| formula | symmetry | system | functional | remark | result |
|---|---|---|---|---|---|
| InB₆Sb₇ | R3, No. 146 | - | SevenNet-0+D3(BJ) (machine-learned potential) | - | B0 104 GPa |
| NaSr₂O₂I | R-3m, No. 166 | - | PBEsol | - | calculated Eg^dir 1.390 eV |
| Cu₂BaSi | Pmmn, No. 59 | using the BaNi₂Si cell parameters | WC | - | electronic density of states near the Fermi level (within about 0.2 eV) 0.412 states/eV per atom |
| Tl₂PbSe₂O₈ | R-3m, No. 166 | - | PBEsol | without LO-TO splitting | ω_max(Γ) 842 cm⁻¹ |
| CdBa₂N₂ | I4/mmm, No. 139 | uniaxial [110] strain of +1% | MACE-MPA-0 (machine-learned potential) | - | total energy per atom referenced to zero strain 0.335 meV per atom; tension-positive uniaxial stress 0.437 GPa |
| Ga₅InPSb₅ | P3m1, No. 156 | - | HSE06 | - | calculated electronic band gap 0.00 eV |
| Mo₃VS₇Se | P3m1, No. 156 | using the NbMo₃S₇Se cell parameters | HSE06+D3(BJ) | - | maximum local spin moment 1.057 Bohr magnetons |
| Ru₈Ge | I4/mmm, No. 139 | - | MS1 | - | electronic density of states near the Fermi level (within about 0.2 eV) 0.813 states/eV per atom |
| AgLa₅S₈ | I-4, No. 82 | +1.6% (100) biaxial strain | r²SCAN | doubtful | hole effective mass (harmonic mean over directions) 1.078 m_0 |
| TiZr₂S₃Se₃ | R3, No. 146 | - | PET-MAD-S 1.6+D3(BJ) (machine-learned potential) | without LO-TO splitting | ω_max(Γ) 323 cm⁻¹ |
| Fe4Pt5Ni | P4/mmm | at 1.5 GPa | PBEsol | - | reflectance (589 nm) 67.24 %; index of refraction at 589 nm 3.162; Im(ñ) at 589 nm 4.614; index of refraction at 193 nm 1.304; Im(ñ) at 193 nm 1.736 |
| Hf6InGaN | F-43m | - | r²SCAN | - | volume 18.8 Å³/atom |